{"compound": "MgZn4Al2", "space_group": "I4/mmm", "method": "DFT-r2SCAN", "zinc 3d occupation number per atom": 10, "zinc 3d band centre (filled states only, Fermi level at zero) [eV]": -8.00, "aluminum 3p occupation number per atom": 3.1, "aluminum 3p band centre (filled states only, Fermi level at zero) [eV]": -4.55}
{"compound": "tetragonal Cu2 Si2 Tm1", "space_group": "I4/mmm, no. 139", "method": "DFT-r2SCAN", "wavelength of the dip in reflectivity [nm]": 510, "reflectivity at the dip [%]": 43}
{"compound": "tetragonal Mo1 Nb1 Ti1", "space_group": "I4mm, no. 107", "method": "DFT-r2SCAN", "ε2 at 3 eV excluding the intraband (Drude) term": 19, "ε2 at 5 eV excluding the intraband (Drude) term": 14}
{"compound": "tetragonal Cu1 Pd1 Sn4", "space_group": "I4/mcm, no. 140", "method": "DFT-r2SCAN", "ωp [eV]": 5.28, "square root of the mean-square Fermi velocity [×10⁵ m/s]": 8.10, "product of resistivity and mean free path [×10⁻¹⁶ Ω m²]": 15.1, "min. plasma freq. [eV]": 4.74, "maximum plasma frequency [eV]": 6.22, "resistivity scaling figure of merit ρλ for the best axis [×10⁻¹⁶ Ω m²]": 11.4}
{"compound": "tetragonal Hf1 Pd2 Ti2", "space_group": "I4/mmm, no. 139", "method": "DFT-r2SCAN", "ωp [eV]": 4.24, "square root of the mean-square Fermi velocity [×10⁵ m/s]": 4.39, "product of resistivity and mean free path [×10⁻¹⁶ Ω m²]": 12.7, "min. plasma freq. [eV]": 2.81, "maximum plasma frequency [eV]": 4.79, "resistivity scaling figure of merit ρλ for the best axis [×10⁻¹⁶ Ω m²]": 10.1}
{"compound": "tetragonal Al1 Ni12 Sb3", "space_group": "P4/mmm, no. 123", "system": "Mössbauer signal from 121Sb nuclei", "method": "DFT-r2SCAN", "average Mössbauer isomer shift (IS) referenced to InSb [mm/s]": 2.97}
{"compound": "Cs2LiRuBr6", "space_group": "P-3m1", "method": "r2SCAN+rVV10", "stiffness coefficient c11 [GPa]": 34.3, "stiffness coefficient c12 [GPa]": 13.6, "stiffness coefficient c13 [GPa]": 6.4, "stiffness coefficient c33 [GPa]": 37.3, "stiffness coefficient c44 [GPa]": 5.1, "stiffness coefficient c14 [GPa]": 1.3}
{"compound": "tetragonal Ga3 Ge4 Mg1 Sr2", "space_group": "P-4m2, no. 115", "method": "DFT-r2SCAN", "average net Bader charge per Sr atom [e]": 1.40, "average net Bader charge per Mg atom [e]": 1.50, "average net Bader charge per Ga atom [e]": -0.02, "average net Bader charge per Ge atom [e]": -1.06}
{"compound": "hexagonal In1 Nd1 Ni1", "space_group": "P-62m, no. 189", "method": "DFT-r2SCAN", "avg. Im ε_inter for λ from 800 to 2500 nm": 30}
{"compound": "tetragonal Au5 Ba8 Ge1", "space_group": "I-4, no. 82", "method": "DFT-r2SCAN", "formation enthalpy [eV/atom]": -0.7}
{"compound": "tetragonal Mn1 Pt6 Y1", "space_group": "P4/mmm, no. 123", "method": "DFT-r2SCAN", "reflectance (λ = 450 nm) [%]": 62, "reflectance (λ = 550 nm) [%]": 57, "reflectance (λ = 633 nm) [%]": 54, "reflectance (λ = 650 nm) [%]": 54}
{"compound": "ScCuB", "space_group": "Cmcm", "method": "DFT-r2SCAN", "ε2 at 0.5 eV excluding the intraband (Drude) term": 15, "ε2 at 0.75 eV excluding the intraband (Drude) term": 9.3, "ε2 at 1 eV excluding the intraband (Drude) term": 6.6, "ε2 at 1.25 eV excluding the intraband (Drude) term": 9.6, "ε2 at 1.5 eV excluding the intraband (Drude) term": 14, "ε2 at 2 eV excluding the intraband (Drude) term": 17}